Simulation summary

ωB97M-V/SMD//B3LYP-D4 gives the aqueous reaction SiF3(SbH2) + H2O2 → SiF3(OSbH2) + H2O (undissociated molecules at 1 mol/L in pure water, no explicit solvent) (remark: checked against only a few measurements) a Gibbs energy of reaction at 25 °C of -432.7 kJ/mol and an electronic energy of reaction of -448.2 kJ/mol. DLPNO-CCSD(T)/CBS//B3LYP-D4 plus ωB97M-V/SMD solvation gives the aqueous-phase reaction between CH₃C(O)OOH and SiF(OH)₂(CH₂SiH₃) forming CH₃COOH and SiF(OH)₂(OCH₂SiH₃) (solutes in molecular (undissociated) form, 1 M in pure water, implicit solvation only) (remark: checked against only a few measurements) a Gibbs energy of reaction at 25 °C of -309.1 kJ/mol. DLPNO-CCSD(T)/CBS//B3LYP-D4 plus ωB97M-V/SMD solvation predicts that the aqueous reaction NH2OH + H14Si9 (SMILES [SiH2]1[SiH]2[SiH2][SiH]3[SiH2][SiH]1[SiH2][SiH]3[SiH2]2) → H15NOSi9 (SMILES NO[Si]12[SiH2][SiH]3[SiH2][SiH]([SiH2][SiH]1[SiH2]3)[SiH2]2) + H2 (solutes in molecular (undissociated) form, 1 M in pure water, implicit solvation only) (remark: checked against only a few measurements) has a Gibbs energy of reaction at 25 °C of -29.4 kJ/mol. ωB97M-V/C-PCM//B3LYP-D4 gives the aqueous HF + ZrF₃(OSi(OH)₃) reaction that gives Si(OH)₄ + ZrF₄ (solutes in molecular (undissociated) form, 1 M in pure water, implicit solvation only) (remark: checked against only a few measurements) a Gibbs energy of reaction at 25 °C of -31.5 kJ/mol. DLPNO-CCSD(T)/CBS//B3LYP-D4 plus ωB97M-V/SMD solvation predicts that the aqueous-phase reaction between H₂O₂ and AlCl₂(PH₂)(H₂O) forming H₂O and AlCl₂(OPH₂)(H₂O) (solutes in molecular (undissociated) form, 1 M in pure water, implicit solvation only) (remark: checked against only a few measurements) has a Gibbs energy of reaction at 25 °C of -414.7 kJ/mol. r²SCAN-D4/SMD//B3LYP-D4 predicts that the aqueous reaction NH2OH + H16Si10 (SMILES [SiH2]1[SiH]2[SiH2][SiH]3[SiH2][SiH]1[SiH2][SiH]([SiH2]2)[SiH2]3) → H19NOSi10 (SMILES NO[SiH2][SiH]1[SiH2][SiH]2[SiH2][SiH2][SiH2][SiH]([SiH2]1)[SiH2]2) (undissociated molecules at 1 mol/L in pure water, no explicit solvent) (remark: checked against only a few measurements) has a Gibbs energy of reaction at 25 °C of -16.1 kJ/mol. ωB97M-V/C-PCM//B3LYP-D4 predicts that the aqueous reaction CH3C(O)OOH + H10Si5 (SMILES [SiH2]1[SiH2][SiH2][SiH2][SiH2]1) → CH3COOH + H10OSi5 (SMILES O1[SiH2][SiH2][SiH2][SiH2][SiH2]1) (solutes in molecular (undissociated) form, 1 M in pure water, implicit solvation only) (remark: checked against only a few measurements) has a Gibbs energy of reaction at 25 °C of -490.9 kJ/mol. DLPNO-CCSD(T)/CBS//B3LYP-D4 plus ωB97M-V/SMD solvation gives the aqueous reaction S(O)2(OH)(OOH) + GeH3(GeH3) → H2SO4 + GeH2(OH)(GeH3) (undissociated molecules at 1 mol/L in pure water, no explicit solvent) (remark: checked against only a few measurements) a Gibbs energy of reaction at 25 °C of -382.8 kJ/mol. LC-ωPBE-D3(BJ)/SMD//B3LYP-D4 predicts that the aqueous H₂O + Si(OH)₃(OSi(OSiH₃)₃) reaction that gives Si(OH)₄ + Si(OH)(OSiH₃)₃ (solutes in molecular (undissociated) form, 1 M in pure water, implicit solvation only) (remark: checked against only a few measurements) has a Gibbs energy of reaction at 25 °C of 7.8 kJ/mol. LC-ωPBE-D3(BJ)/SMD//B3LYP-D4 gives the aqueous reaction H2O + Se(GeH3)(GeH2OH) → SeH(GeH3) + GeH2(OH)2 (undissociated molecules at 1 mol/L in pure water, no explicit solvent) (remark: checked against only a few measurements) a Gibbs energy of reaction at 25 °C of 17.6 kJ/mol.